Simulation summary

SrTaON2 (C2/m) by r2SCAN => electrons per atom (filled shells, Ta 5d) 2.8, band centre from the valence band top (filled shells, Ta 5d) -4.07 eV, electrons per atom (filled shells, O 2p) 5.0, band centre from the valence band top (filled shells, O 2p) -3.80 eV, electrons per atom (filled shells, N 2p) 4.1, band centre from the valence band top (filled shells, N 2p) -3.50 eV
NaSr2AlP3 (C2/m) by r2SCAN => nearest neighbours (P–P) 2.27 Å, nearest neighbours (Al–P) 2.35 Å, nearest neighbours (Na–P) 2.73 Å, nearest neighbours (Sr–P) 3.03 Å
Hf2FeZn (P4/mmm, No. 123) by r2SCAN => sizes of spin moments (with spin-orbit coupling, Hf) 0.34 μB, sizes of spin moments (with spin-orbit coupling, Fe) 1.77 μB, net spin moment (with spin-orbit coupling) 0.36 μB per formula unit
Hf4FeCoP2 (Pm, No. 6) by r2SCAN => field gradient Vzz (Fe) 5.82 ×10²¹ V/m², field gradient's asymmetry (Fe) 0.40, field gradient Vzz (Co) -2.63 ×10²¹ V/m², field gradient's asymmetry (Co) 0.90, quadrupole coupling size (Co) 26.7 MHz, highest NQR line (Co) 5.22 MHz
MnCrCl6 (C2, No. 5) by r2SCAN+U+rVV10 => energy above hull 13 meV/atom, density 2.92 g/cm³
FeNbF6 (P-1, No. 2) by r2SCAN+U => electron mass (at 19° from the normal to the bc plane) 6.2 m_e, electron mass (at 45° from the normal to the ac plane) 8.8 m_e, electron mass (at 39° from a) 26 m_e
LaNiCuGaSn (P4/nmm) by r2SCAN => colour CIELAB (L*) 74, colour CIELAB (a*) 7, colour CIELAB (b*) 3, colour CIELAB (C*) 7
SrCuGe2 (Cmcm, No. 63) by r2SCAN => density 5.96 g/cm³, hydrostatic bulk modulus 65.6 GPa
CsKEu2Bi2 (P4mm, No. 99) by r2SCAN+rVV10 => electron effective mass 0.75 electron masses
Ba3Cu4Ga2 (C2/m, No. 12) by r2SCAN => states at the Fermi level 0.60 per eV per atom
MnPaO5 (C2/c, No. 15) by r2SCAN => states at the Fermi level 0.53 per eV per atom
LaIrAl (Pnma, No. 62) by r2SCAN => colour CIELAB (L*) 76, colour CIELAB (a*) -1, colour CIELAB (b*) -2, colour CIELAB (C*) 2
BiFeSbO6 (P-3) by r2SCAN+U => largest spin moment within a sphere 3.93 μB
MgCo4Si6 (I-42m, No. 121) by r2SCAN => interband ε2 (0.5 eV) 34, interband ε2 (0.75 eV) 24, interband ε2 (1 eV) 17, interband ε2 (1.25 eV) 9.1, interband ε2 (1.5 eV) 7.3, interband ε2 (2 eV) 13
La3Mg3Ir2In (P-62m, No. 189) by r2SCAN => resistivity times mean free path along worst axis 35.8 ×10⁻¹⁶ Ω m²
Sc3Ir4P4 (Immm) by r2SCAN => formation energy -1.12 eV per atom
Ba2Ir3PdSb4 (P-4m2, No. 115) by r2SCAN => formation energy -0.66 eV per atom
Rb2NaCmBr6 (Fm-3m, No. 225) by r2SCAN+rVV10 => site moments (Cm) 6.72 μB
TmMgIn (P-62m, No. 189) by r2SCAN => colour CIELAB (L*) 83, colour CIELAB (a*) -1, colour CIELAB (b*) 3, colour CIELAB (C*) 3
Cs2TaTe3O12 (R-3m, No. 166) by r2SCAN => nearest neighbours (Te–O) 1.93 Å, nearest neighbours (Ta–O) 1.98 Å, nearest neighbours (Cs–O) 3.19 Å
Y2ScIn3Te6 (C2/m) by r2SCAN+rVV10 => bulk modulus 34 GPa
nickel niobate (NiNb2O6) (C2/m, No. 12) by r2SCAN+U => bulk modulus 186 GPa
Ra3Mn2S6 (I4/mmm, No. 139) by r2SCAN+rVV10 => magnetic moment 0.00 μB per atom
Nb2IrPd (P4/mmm, No. 123) by r2SCAN (remark: metallic, and in good metals electrons carry most of the heat) => electronic thermal conductivity by Wiedemann Franz at 300 K (PBEsol) 41 W/(m K), bulk over shear modulus 2.42, longitudinal sound speed 5.35 km/s, transverse sound speed 2.76 km/s, mean sound speed 3.09 km/s, Debye temperature 365 K, minimum lattice thermal conductivity 0.95 W/(m K)
FeZr4Se8 (C2/m, No. 12) by r2SCAN => nearest neighbours (Fe–Se) 2.64 Å, nearest neighbours (Zr–Se) 2.67 Å
Hf2CuAu (P4mm, No. 99) by r2SCAN => formation energy -0.37 eV per atom
Cr8N (P42/mnm, No. 136) by r2SCAN => mean Bader basin volume (Cr) 12.5 Å³, mean Bader basin volume (N) 9.1 Å³
BaMg3Al2 (C2/m, No. 12) by r2SCAN => colour CIELAB (L*) 82, colour CIELAB (a*) 1, colour CIELAB (b*) -5, colour CIELAB (C*) 5
Rb2MnBrCl5 (I4mm) by r2SCAN+U+rVV10 shifted to the HSE06 gap => refractive index at long wavelengths 2.03, electronic permittivity 4.14, refractive index at 589 nm 2.41, birefringence at long wavelengths 0.088, birefringence at 589 nm 0.257, onset of direct absorption at 1 per μm 2.00 eV
MgAgIn2 (R-3m) by r2SCAN => field gradient Vzz (Mg) -0.49 ×10²¹ V/m², field gradient's asymmetry (Mg) 0.00, quadrupole coupling size (Mg) 2.35 MHz, highest NQR line (Mg) 0.704 MHz, field gradient Vzz (Ag) -3.45 ×10²¹ V/m², field gradient's asymmetry (Ag) 0.00
In3UI7 (P1, No. 1) by r2SCAN+U => energy above hull 92 meV/atom, density 4.97 g/cm³
La2Pd6Zn (P-3m1, No. 164) by r2SCAN => electrons per atom (filled shells, La 5d) 2.1, band centre from the Fermi level (filled shells, La 5d) -2.80 eV, electrons per atom (filled shells, La 4f) 0.2, band centre from the Fermi level (filled shells, La 4f) -2.36 eV, electrons per atom (filled shells, Pd 4d) 9.3, band centre from the Fermi level (filled shells, Pd 4d) -2.85 eV